Computed values

## LiCdScCl6 (P-31c)
r²SCAN results
mean atomic volume: 23.4 Å³/atom

## AgPdIrO6 (P-31c)
r²SCAN results
bulk modulus B: 105 GPa

## orthorhombic Al5FePdSr (Imm2)
r²SCAN results
main component Vzz of the EFG tensor at Pd: -0.68 ×10²¹ V/m²
EFG asymmetry parameter η at the Pd site: 0.08
absolute value of the nuclear quadrupole coupling constant of palladium: 10.8 MHz
highest Pd NQR frequency: 3.25 MHz

## TaV5C4 (C2/m)
r²SCAN results
small-sphere absorption in water over the 400–700 nm range: 13 μm²/μm³
small-sphere absorption in water over the 700–1350 nm range: 4.6 μm²/μm³